Computed values

Zr3Ti2Si3 (P63/mcm) by RPBE → near-Fermi-level density of states (DOS, window half-width ≈ 0.4 eV) 0.624 states/eV per atom
WMo2ReS8 (Pmm2) by DFT (r2SCAN) → near-Fermi-level density of states (DOS, window half-width ≈ 0.4 eV) 0.225 states/eV per atom
Pt2NiAg2Cu7 (Pmm2), +1% biaxial strain in the (001) plane by DFT (r2SCAN) → near-Fermi-level density of states (DOS, window half-width ≈ 0.4 eV) 0.424 states/eV per atom
Pd4B3 (C2/c) by DFT (r2SCAN) → near-Fermi-level density of states (DOS, window half-width ≈ 0.4 eV) 0.303 states/eV per atom
TaW3C2 (P63/mmc), -2.25% biaxial strain in the (10-10) plane by DFT-PBE → near-Fermi-level density of states (DOS, window half-width ≈ 0.4 eV) 0.668 states/eV per atom
Ta2Nb2VMoN6 (P-6) by DFT-PBEsol → near-Fermi-level density of states (DOS, window half-width ≈ 0.4 eV) 0.345 states/eV per atom
HfZrSi2Se8 (Pmm2), at 7.5 GPa by DFT (LDA) → near-Fermi-level density of states (DOS, window half-width ≈ 0.4 eV) 0.284 states/eV per atom
Ca2MgPbGe2 (P-4m2), P-4m2 order with 100% unlike pairs by DFT-PBE → near-Fermi-level density of states (DOS, window half-width ≈ 0.4 eV) 0.404 states/eV per atom